Calculated properties

Q: What does PET-OMat-S+D3(BJ) (machine-learned potential) give for a sheet of Mo₂S₃Se (space group Pmc2₁, no. 26) (4-layer slab)?
A: The energy of cleavage is 0.55 J/m².